{"formula": "gas-phase reaction GeMe3(vinyl) → GeMe3 + vinyl", "xc": "a collision-limit estimate on PBE0-D3(BJ)", "remark": "not checked against measurements", "log10 of the upper limit to the high-pressure-limit rate constant (s⁻¹) at 200 °C": -20.4, "log10 of the upper limit to the high-pressure-limit rate constant (s⁻¹) at 300 °C": -13.5, "log10 of the upper limit to the high-pressure-limit rate constant (s⁻¹) at 400 °C": -8.7}
{"formula": "the gas-phase reaction W(O)H4 → W(O)H3 + H", "xc": "a collision-limit estimate on ωB97M(2)//PBE0-D3(BJ)", "remark": "not checked against measurements", "log10 of the upper limit to the high-pressure-limit rate constant (s⁻¹) at 200 °C": -13.0, "log10 of the upper limit to the high-pressure-limit rate constant (s⁻¹) at 300 °C": -7.7, "log10 of the upper limit to the high-pressure-limit rate constant (s⁻¹) at 400 °C": -4.0}
{"formula": "the gas-phase reaction Ti(NMe2)3(dmae) → Ti(NMe2)3 + dmae", "case": "dmae: 2-dimethylaminoethoxo", "xc": "a collision-limit estimate on r2SCAN-D4//PBE0-D3(BJ)", "remark": "not checked against measurements", "log10 of the upper limit to the high-pressure-limit rate constant (s⁻¹) at 200 °C": -24.7, "log10 of the upper limit to the high-pressure-limit rate constant (s⁻¹) at 300 °C": -16.6, "log10 of the upper limit to the high-pressure-limit rate constant (s⁻¹) at 400 °C": -11.0}
{"formula": "gas-phase reaction Ga(NEtMe)3 → Ga(NEtMe)2 + NEtMe", "xc": "a collision-limit estimate on r2SCAN-D4//PBE0-D3(BJ)", "remark": "not checked against measurements", "log10 of the upper limit to the high-pressure-limit rate constant (s⁻¹) at 200 °C": -9.1, "log10 of the upper limit to the high-pressure-limit rate constant (s⁻¹) at 300 °C": -4.0, "log10 of the upper limit to the high-pressure-limit rate constant (s⁻¹) at 400 °C": -0.3}
{"formula": "the gas-phase reaction ZnH(OSiMe3) → ZnH + OSiMe3", "xc": "a collision-limit estimate on ωB97M-V//PBE0-D3(BJ)", "remark": "not checked against measurements; unsure, as CCSD(T) disagrees", "log10 of the upper limit to the high-pressure-limit rate constant (s⁻¹) at 200 °C": -31.5, "log10 of the upper limit to the high-pressure-limit rate constant (s⁻¹) at 300 °C": -22.9, "log10 of the upper limit to the high-pressure-limit rate constant (s⁻¹) at 400 °C": -16.9}
{"formula": "gas-phase reaction Zn(acac)2(PMe3) → Zn(acac)2 + PMe3", "case": "acac: acetylacetonato", "xc": "a collision-limit estimate on ωB97M-V//PBE0-D3(BJ)", "remark": "not checked against measurements", "log10 of the upper limit to the high-pressure-limit rate constant (s⁻¹) at 200 °C": 12.6}
{"formula": "gas-phase reaction Fe(C6H6)(dmbd) → Fe(dmbd) + C6H6", "case": "dmbd: 2,3-dimethylbutadiene", "xc": "a collision-limit estimate on r2SCAN-D4//PBE0-D3(BJ)", "remark": "not checked against measurements", "log10 of the upper limit to the high-pressure-limit rate constant (s⁻¹) at 200 °C": -5.8, "log10 of the upper limit to the high-pressure-limit rate constant (s⁻¹) at 300 °C": -1.2, "log10 of the upper limit to the high-pressure-limit rate constant (s⁻¹) at 400 °C": 2.0}
{"formula": "gas-phase reaction Si(SiMe3)(NMe2)3 → Si(NMe2)3 + SiMe3", "xc": "a collision-limit estimate on CCSD(T)//PBE0-D3(BJ)", "remark": "not checked against measurements", "log10 of the upper limit to the high-pressure-limit rate constant (s⁻¹) at 200 °C": -16.1, "log10 of the upper limit to the high-pressure-limit rate constant (s⁻¹) at 300 °C": -9.8, "log10 of the upper limit to the high-pressure-limit rate constant (s⁻¹) at 400 °C": -5.4}
{"formula": "gas-phase reaction SnH3Et → SnH2Et + H", "xc": "a collision-limit estimate on ωB97M-V//PBE0-D3(BJ)", "remark": "not checked against measurements", "log10 of the upper limit to the high-pressure-limit rate constant (s⁻¹) at 200 °C": -18.3, "log10 of the upper limit to the high-pressure-limit rate constant (s⁻¹) at 300 °C": -12.1, "log10 of the upper limit to the high-pressure-limit rate constant (s⁻¹) at 400 °C": -7.8}
{"formula": "the gas-phase reaction InMe2(NHiPr) → InMe2 + NHiPr", "xc": "a collision-limit estimate on r2SCAN-D4//PBE0-D3(BJ)", "remark": "not checked against measurements", "log10 of the upper limit to the high-pressure-limit rate constant (s⁻¹) at 200 °C": -9.8, "log10 of the upper limit to the high-pressure-limit rate constant (s⁻¹) at 300 °C": -4.5, "log10 of the upper limit to the high-pressure-limit rate constant (s⁻¹) at 400 °C": -0.9}
{"formula": "the gas-phase reaction BiH2(OtBu) → BiH2 + OtBu", "xc": "a collision-limit estimate on CCSD(T)//PBE0-D3(BJ)", "remark": "not checked against measurements", "log10 of the upper limit to the high-pressure-limit rate constant (s⁻¹) at 200 °C": -7.7, "log10 of the upper limit to the high-pressure-limit rate constant (s⁻¹) at 300 °C": -3.2, "log10 of the upper limit to the high-pressure-limit rate constant (s⁻¹) at 400 °C": 0.0}
{"formula": "the gas-phase reaction SnCl3I → SnCl2I + Cl", "xc": "a collision-limit estimate on ωB97M(2)//PBE0-D3(BJ)", "remark": "not checked against measurements", "log10 of the upper limit to the high-pressure-limit rate constant (s⁻¹) at 200 °C": -20.6, "log10 of the upper limit to the high-pressure-limit rate constant (s⁻¹) at 300 °C": -13.9, "log10 of the upper limit to the high-pressure-limit rate constant (s⁻¹) at 400 °C": -9.3}
{"formula": "gas-phase reaction Sc(acac)3 → Sc(acac)2 + acac", "case": "acac: acetylacetonato", "xc": "a collision-limit estimate on ωB97M-V//PBE0-D3(BJ)", "remark": "not checked against measurements; the functionals disagree widely", "log10 of the upper limit to the high-pressure-limit rate constant (s⁻¹) at 200 °C": -34.0, "log10 of the upper limit to the high-pressure-limit rate constant (s⁻¹) at 300 °C": -24.4, "log10 of the upper limit to the high-pressure-limit rate constant (s⁻¹) at 400 °C": -17.7}
{"formula": "gas-phase reaction TaCl4(OMe) → TaCl3(OMe) + Cl", "xc": "a collision-limit estimate on ωB97M(2)//PBE0-D3(BJ)", "remark": "not checked against measurements", "log10 of the upper limit to the high-pressure-limit rate constant (s⁻¹) at 200 °C": -24.7, "log10 of the upper limit to the high-pressure-limit rate constant (s⁻¹) at 300 °C": -17.4, "log10 of the upper limit to the high-pressure-limit rate constant (s⁻¹) at 400 °C": -12.2}
{"formula": "gas-phase reaction LaCp2I → LaCp2 + I", "xc": "a collision-limit estimate on CCSD(T)//PBE0-D3(BJ)", "remark": "not checked against measurements; a large T1 diagnostic", "log10 of the upper limit to the high-pressure-limit rate constant (s⁻¹) at 200 °C": -29.0, "log10 of the upper limit to the high-pressure-limit rate constant (s⁻¹) at 300 °C": -21.2, "log10 of the upper limit to the high-pressure-limit rate constant (s⁻¹) at 400 °C": -15.7}
{"formula": "gas-phase reaction SiH2(NH2Me) → SiH2 + MeNH2", "xc": "a collision-limit estimate on PBE0-D3(BJ)", "remark": "not checked against measurements", "log10 of the upper limit to the high-pressure-limit rate constant (s⁻¹) at 200 °C": 1.9, "log10 of the upper limit to the high-pressure-limit rate constant (s⁻¹) at 300 °C": 4.6, "log10 of the upper limit to the high-pressure-limit rate constant (s⁻¹) at 400 °C": 6.5}
{"formula": "gas-phase reaction MoO2Cl2 → MoO2Cl + Cl", "xc": "a collision-limit estimate on PBE0-D3(BJ)", "remark": "not checked against measurements", "log10 of the upper limit to the high-pressure-limit rate constant (s⁻¹) at 200 °C": -27.9, "log10 of the upper limit to the high-pressure-limit rate constant (s⁻¹) at 300 °C": -20.0, "log10 of the upper limit to the high-pressure-limit rate constant (s⁻¹) at 400 °C": -14.5}
{"formula": "the gas-phase reaction BiCl2(NEtMe) → BiCl2 + NEtMe", "xc": "a collision-limit estimate on ωB97M-V//PBE0-D3(BJ)", "remark": "not checked against measurements", "log10 of the upper limit to the high-pressure-limit rate constant (s⁻¹) at 200 °C": -0.3, "log10 of the upper limit to the high-pressure-limit rate constant (s⁻¹) at 300 °C": 3.2, "log10 of the upper limit to the high-pressure-limit rate constant (s⁻¹) at 400 °C": 5.6}
{"formula": "gas-phase reaction AlMe2Cl(OMe2) → AlMe2Cl + Me2O", "xc": "a collision-limit estimate on ωB97M-V//PBE0-D3(BJ)", "remark": "not checked against measurements", "log10 of the upper limit to the high-pressure-limit rate constant (s⁻¹) at 200 °C": 7.5, "log10 of the upper limit to the high-pressure-limit rate constant (s⁻¹) at 300 °C": 9.4, "log10 of the upper limit to the high-pressure-limit rate constant (s⁻¹) at 400 °C": 10.7}
{"formula": "gas-phase reaction ZrI2 → ZrI + I", "xc": "a collision-limit estimate on PBE0-D3(BJ)", "remark": "not checked against measurements; a ground state's spin is unsure; spin-orbit coupling is treated only roughly", "log10 of the upper limit to the high-pressure-limit rate constant (s⁻¹) at 200 °C": -25.2, "log10 of the upper limit to the high-pressure-limit rate constant (s⁻¹) at 300 °C": -18.1, "log10 of the upper limit to the high-pressure-limit rate constant (s⁻¹) at 400 °C": -13.0}
{"formula": "gas-phase reaction Si(CH2Ph)(NMe2)3 → Si(NMe2)3 + CH2Ph", "xc": "a collision-limit estimate on PBE0-D3(BJ)", "remark": "not checked against measurements", "log10 of the upper limit to the high-pressure-limit rate constant (s⁻¹) at 200 °C": -14.3, "log10 of the upper limit to the high-pressure-limit rate constant (s⁻¹) at 300 °C": -8.1, "log10 of the upper limit to the high-pressure-limit rate constant (s⁻¹) at 400 °C": -3.8}
{"formula": "gas-phase reaction [Cu(iPr-amd)]2 → 2 Cu(iPr-amd)", "case": "iPr-amd: N,N'-diisopropylacetamidinato", "xc": "a collision-limit estimate on ωB97M(2)//PBE0-D3(BJ)", "remark": "not checked against measurements; the functionals disagree widely", "log10 of the upper limit to the high-pressure-limit rate constant (s⁻¹) at 200 °C": -26.5, "log10 of the upper limit to the high-pressure-limit rate constant (s⁻¹) at 300 °C": -18.0, "log10 of the upper limit to the high-pressure-limit rate constant (s⁻¹) at 400 °C": -12.1}
{"formula": "gas-phase reaction MoH5 → MoH4 + H", "xc": "a collision-limit estimate on r2SCAN-D4//PBE0-D3(BJ)", "remark": "not checked against measurements", "log10 of the upper limit to the high-pressure-limit rate constant (s⁻¹) at 200 °C": -7.5, "log10 of the upper limit to the high-pressure-limit rate constant (s⁻¹) at 300 °C": -3.4, "log10 of the upper limit to the high-pressure-limit rate constant (s⁻¹) at 400 °C": -0.6}
{"formula": "the gas-phase reaction ZnMe(OtBu) → ZnMe + OtBu", "xc": "a collision-limit estimate on ωB97M(2)//PBE0-D3(BJ)", "remark": "not checked against measurements", "log10 of the upper limit to the high-pressure-limit rate constant (s⁻¹) at 200 °C": -24.3, "log10 of the upper limit to the high-pressure-limit rate constant (s⁻¹) at 300 °C": -16.8, "log10 of the upper limit to the high-pressure-limit rate constant (s⁻¹) at 400 °C": -11.6}
{"formula": "gas-phase reaction Pd(mmp)2 → Pd(mmp) + mmp", "case": "mmp: 1-methoxy-2-methyl-2-propoxo", "xc": "a collision-limit estimate on ωB97M-V//PBE0-D3(BJ)", "remark": "not checked against measurements; unsure, as CCSD(T) disagrees", "log10 of the upper limit to the high-pressure-limit rate constant (s⁻¹) at 200 °C": -11.5, "log10 of the upper limit to the high-pressure-limit rate constant (s⁻¹) at 300 °C": -5.6, "log10 of the upper limit to the high-pressure-limit rate constant (s⁻¹) at 400 °C": -1.4}
{"formula": "the gas-phase reaction B(iPr)Cl2 → BCl2 + iPr", "xc": "a collision-limit estimate on CCSD(T)//PBE0-D3(BJ)", "remark": "not checked against measurements", "log10 of the upper limit to the high-pressure-limit rate constant (s⁻¹) at 200 °C": -26.2, "log10 of the upper limit to the high-pressure-limit rate constant (s⁻¹) at 300 °C": -18.2, "log10 of the upper limit to the high-pressure-limit rate constant (s⁻¹) at 400 °C": -12.6}
{"formula": "gas-phase reaction AgMe → Ag + Me", "xc": "a collision-limit estimate on CCSD(T)//PBE0-D3(BJ)", "remark": "not checked against measurements", "log10 of the upper limit to the high-pressure-limit rate constant (s⁻¹) at 200 °C": -4.5, "log10 of the upper limit to the high-pressure-limit rate constant (s⁻¹) at 300 °C": -0.9, "log10 of the upper limit to the high-pressure-limit rate constant (s⁻¹) at 400 °C": 1.6}
{"formula": "the gas-phase reaction [Cd(NEt2)2]2 → 2 Cd(NEt2)2", "xc": "a collision-limit estimate on ωB97M-V//PBE0-D3(BJ)", "remark": "not checked against measurements", "log10 of the upper limit to the high-pressure-limit rate constant (s⁻¹) at 200 °C": 5.3, "log10 of the upper limit to the high-pressure-limit rate constant (s⁻¹) at 300 °C": 8.0, "log10 of the upper limit to the high-pressure-limit rate constant (s⁻¹) at 400 °C": 9.9}
{"formula": "gas-phase reaction InMe3(NH2Me) → InMe3 + MeNH2", "xc": "a collision-limit estimate on ωB97M-V//PBE0-D3(BJ)", "remark": "not checked against measurements", "log10 of the upper limit to the high-pressure-limit rate constant (s⁻¹) at 200 °C": 10.0, "log10 of the upper limit to the high-pressure-limit rate constant (s⁻¹) at 300 °C": 11.3, "log10 of the upper limit to the high-pressure-limit rate constant (s⁻¹) at 400 °C": 12.3}
{"formula": "the gas-phase reaction NiCp(allyl) → NiCp + allyl", "xc": "a collision-limit estimate on ωB97M-V//PBE0-D3(BJ)", "remark": "not checked against measurements; unsure, as CCSD(T) disagrees", "log10 of the upper limit to the high-pressure-limit rate constant (s⁻¹) at 200 °C": -10.7, "log10 of the upper limit to the high-pressure-limit rate constant (s⁻¹) at 300 °C": -5.4, "log10 of the upper limit to the high-pressure-limit rate constant (s⁻¹) at 400 °C": -1.6}
{"formula": "gas-phase reaction NbF4(OiPr) → NbF4 + OiPr", "xc": "a collision-limit estimate on ωB97M(2)//PBE0-D3(BJ)", "remark": "not checked against measurements", "log10 of the upper limit to the high-pressure-limit rate constant (s⁻¹) at 200 °C": -25.2, "log10 of the upper limit to the high-pressure-limit rate constant (s⁻¹) at 300 °C": -17.4, "log10 of the upper limit to the high-pressure-limit rate constant (s⁻¹) at 400 °C": -12.0}
{"formula": "gas-phase reaction SbCl2I → SbCl2 + I", "xc": "a collision-limit estimate on PBE0-D3(BJ)", "remark": "not checked against measurements", "log10 of the upper limit to the high-pressure-limit rate constant (s⁻¹) at 200 °C": -7.2, "log10 of the upper limit to the high-pressure-limit rate constant (s⁻¹) at 300 °C": -3.1, "log10 of the upper limit to the high-pressure-limit rate constant (s⁻¹) at 400 °C": -0.3}